compound	symmetry	system	method	remark	result
HfB2	P6/mmm, No. 191	Sc_Hf	optB86b-vdW on r2SCAN geometries	not checked against measurements; may not be converged with the cell's size	solution energy of Sc relative to bulk Sc and bulk Hf -0.13 eV
PtAl2	Fm-3m	S trapped at a vacancy of Al, S next to 4 Pt and 6 Al, including the vacancy's formation, S taken from S2 gas, removed Al referred to the pure element	RPBE on rescaled r2SCAN geometries	not checked against measurements	solution energy without ZPE correction 1.07 eV; solution energy E_sol with r²SCAN ZPE 1.08 eV
OsAl	Pm-3m, No. 221	I at a vacancy trap on the Al sublattice, I adjacent to 8 Os and 6 Al, including the cost of creating the Al vacancy, relative to gas-phase I2 and pure aluminum	RPBE on rescaled r2SCAN geometries	not checked against measurements	solution energy without ZPE correction 4.99 eV; solution energy E_sol with r²SCAN ZPE 5.02 eV
RuSi	Pm-3m	interstitial V	RPBE on r2SCAN geometries	not checked against measurements; the lone guest isn't fully relaxed; it pushes an atom of Si off its site	solution energy of V relative to bulk V 6.16 eV
Ti2AlC	P63/mmc, No. 194	Cl_i, ground-state configuration, Cl adjacent to 2 Ti and 3 Al, for HCl reacting to give dissolved Cl and free H2	RPBE on rescaled r2SCAN geometries	not checked against measurements	solution energy without ZPE correction 2.08 eV; solution energy E_sol with r²SCAN ZPE 2.09 eV
Mo2N	I41/amd, No. 141	Re_i	optB86b-vdW on r2SCAN geometries	not checked against measurements; the host's order may not be its lowest; the perfect host can distort, which makes this less sure; a lower, disordered structure isn't counted	solution energy of Re relative to bulk Re 6.68 eV
RuAl	Pm-3m, No. 221	Re_Ru	PBEsol on r2SCAN geometries	not checked against measurements	solution energy of Re relative to bulk Re and bulk Ru 1.24 eV
an extra Mn atom in amorphous HfSiO4	-	charge +1, Fermi level at mid-gap, mean over cells' lowest sites	r2SCAN+rVV10 on r2SCAN geometries	not checked against measurements; a learned potential made the glass; charge or spin leaves the guest in some cells	solution energy relative to bulk Mn 0.14 eV; solution energy relative to an isolated Mn atom -3.31 eV
NbB2	P6/mmm, No. 191	Ge_Nb	optB86b-vdW on r2SCAN geometries	not checked against measurements	solution energy of Ge relative to bulk Ge and bulk Nb 4.97 eV
added Pt atom in a-Si3N4	-	defect charge +1, EF at mid-gap, mean over cells (lowest-energy site in each)	r²SCAN	not checked against measurements; a learned potential made the glass; the guest binds to a flaw of the glass in some cells	solution energy relative to bulk Pt 2.56 eV; solution energy relative to an isolated Pt atom -3.11 eV
La2Si2O7 glass	-	one Ne atom, deepest energy well in a single cell, centered 2.55 Å from the closest atom of the undisturbed matrix, with a closest contact of 2.59 Å between Ne and O	r2SCAN+rVV10	not checked against measurements; a learned potential made the glass	solution energy (relative to the free gas, negative if bound) 0.01 eV; zero-point energy correction to the solution energy 0.03 eV
RhSi	Pnma, No. 62	Re_Si, element-rich limits at μi = μi(pure element) or where a vacancy formation energy reaches zero, other compounds neglected	RPBE on r2SCAN geometries	not checked against measurements	Re impurity formation energy in the Rh-rich limit, referenced to bulk Re 2.42 eV; Re impurity formation energy in the Si-rich limit, referenced to bulk Re 4.00 eV
WSi2	I4/mmm, No. 139	F at a vacancy trap on the W sublattice, F coordinated by 1 Si, vacancy formation energy included, F from HF releasing H2, removed W referenced to elemental W	r2SCAN+rVV10 on rescaled r2SCAN geometries	not checked against measurements; vacancy energies converge slowly with the cell's size in this crystal	solution energy without ZPE correction 4.29 eV; solution energy E_sol with r²SCAN ZPE 4.24 eV
an extra Rh atom in amorphous Ga2O3	-	charge +2, Fermi level at mid-gap, mean over cells' lowest sites	r2SCAN+rVV10 on r2SCAN geometries	not checked against measurements; a learned potential made the glass	solution energy relative to bulk Rh 0.30 eV; solution energy relative to an isolated Rh atom -5.49 eV
In2O3 glass	-	one H2O molecule, deepest energy well in a single cell, centered 1 Å from the closest atom of the undisturbed matrix, with a closest contact of 1.32 Å between H and O	rev-vdW-DF2 on r2SCAN+rVV10 geometries	not checked against measurements; a learned potential made the glass; bonds of the glass change; for the intact gas, which may also react with the glass	solution energy (relative to the free gas, negative if bound) 0.34 eV
extra Ag atom in organosilicate glass (SiCOH) with one methyl group to three Si	-	defect charge +2, EF at mid-gap, mean over cells (lowest-energy site in each)	PBEsol on r2SCAN geometries	not checked against measurements; the glass is a bond-switching model	solution energy relative to bulk Ag 5.99 eV; solution energy relative to an isolated Ag atom 2.90 eV
interstitial Pt atom in amorphous hydrogenated silicon nitride, a-SiN:H, containing 20 at.% H	-	q = 0, average of the lowest-energy sites of the cells	DD-PBE0 on r2SCAN geometries	not checked against measurements; the glass is a bond-switching model; the glass settled further in some cells	solution energy relative to an isolated Pt atom -4.69 eV
TaB2	P6/mmm, No. 191	Ag_i	RPBE on r2SCAN geometries	not checked against measurements; it pushes an atom of B off its site	solution energy of Ag relative to bulk Ag 9.17 eV
CoSi	P213	interstitial I, most stable site, I takes a site of Si and pushes that atom out, I next to 6 Co and 7 Si, one Si atom moved from its own site to a site of Co, host Co displaced off the lattice sites, I taken from I2 gas	RPBE on rescaled r2SCAN geometries	not checked against measurements; the small cell strains the interstitial, raising its energy	solution energy without ZPE correction 11.13 eV; solution energy E_sol with r²SCAN ZPE 11.15 eV
NbC	Fm-3m, No. 225	Rh_i	optB86b-vdW on r2SCAN geometries	not checked against measurements	solution energy of Rh relative to bulk Rh 6.94 eV
ScAl	Pm-3m, No. 221	Cu_Al	RPBE on r2SCAN geometries	not checked against measurements	solution energy of Cu relative to bulk Cu and bulk Al 0.26 eV